Computed values

## trigonal ordered Cd0.375Zn0.625O (P3m1), Ni_Zn defect (site 5 of 5), 1-in-15 replacement
r²SCAN results
lattice constant a: 3.340 Å
lattice constant c: 22.08 Å
mean distance from the doped site to its 4 nearest neighbours: 1.961 Å
change in volume per atom: -0.164 %

## rhombohedral ordered GeS0.5Te0.5 (R3m)
PBEsol results
lattice constant a: 3.969 Å
lattice constant c: 19.73 Å
density: 5.641 g/cm³
mean distance to the nearest neighbour: 2.701 Å
shortest distance between two atoms: 2.596 Å

## trigonal Ca2Au2PSb (P3m1)
r²SCAN results
lattice constant a: 4.475 Å
lattice constant c: 8.051 Å

## cubic MoAl12 (Im-3)
PBEsol results
lattice constant a: 7.536 Å
experiment: a = 7.575 Å (body-centred cubic)

## monoclinic Ca2MnBr6 (C2/m)
r2SCAN+rVV10 results
lattice constant a: 14.42 Å
lattice constant b: 4.080 Å
lattice constant c: 9.496 Å
density: 3.739 g/cm³
mean distance to the nearest neighbour: 2.778 Å
β of the conventional cell: 102.3 °

## hexagonal SrPd6Si4 (P-6m2), Ag_Pd defect (12-fold site), 1-in-18 replacement
r²SCAN results
lattice constant a: 7.060 Å
lattice constant c: 4.034 Å
mean distance from the doped site to its 12 nearest neighbours: 2.854 Å
change in volume per atom: 0.762 %

## orthorhombic ordered HgS0.4Te0.6 (F222), Bi_Te defect (site 1 of 2), 1-in-9 replacement
r²SCAN results
lattice constant a: 6.302 Å
lattice constant b: 6.287 Å
lattice constant c: 31.94 Å
mean distance from the doped site to its 4 nearest neighbours: 2.817 Å
change in volume per atom: 0.395 %

## hexagonal Sc5Bi3S (P63/mcm), W_Bi defect, 8.33% W doping
r²SCAN results
lattice constant a: 8.589 Å
lattice constant c: 6.315 Å
mean distance from the doped site to its 13 nearest neighbours: 3.159 Å
change in volume per atom: -0.145 %

## trigonal Zr3SSe4Te (P3m1), As_S defect, 1-in-4 replacement
r2SCAN+D3(BJ) results
lattice constant a: 3.790 Å
lattice constant c: 18.80 Å
mean distance from the doped site to its 3 nearest neighbours: 2.616 Å
change in volume per atom: 0.184 %

## cubic SrPo (strontium polonide) (Fm-3m), As_Po defect, 1-in-16 replacement
r²SCAN results
lattice constant a: 6.823 Å
mean distance from the doped site to its 6 nearest neighbours: 3.232 Å
change in volume per atom: -1.470 %

## tetragonal NaLi2CrO4 (I-42m), Mg_Na defect, 1-in-4 replacement
r²SCAN results
lattice constant a: 4.812 Å
lattice constant c: 7.639 Å
mean distance from the doped site to its 4 nearest neighbours: 2.048 Å
change in volume per atom: -1.345 %

## Li2CaMgCl6 (R3), Cu substituting for Ca, 1 in 4
r²SCAN results
lattice constant a: 6.421 Å
lattice constant c: 17.71 Å
mean distance from the doped site to its 6 nearest neighbours: 2.490 Å
change in volume per atom: -2.597 %